First-principles data

- monoclinic Ag<sub>2</sub>Br<sub>8</sub>NaTc (space group P2/m): r2SCAN+rVV10 ⟨q<sub>Bader</sub>⟩(Na) 0.87 e, ⟨q<sub>Bader</sub>⟩(Ag) 0.59 e, ⟨q<sub>Bader</sub>⟩(Tc) 1.42 e, ⟨q<sub>Bader</sub>⟩(Br) -0.43 e